Calculated properties

We ran r2SCAN on FeMnNbTi [F-43m, no. 216] and found that its formation enthalpy is -0.1 eV per atom.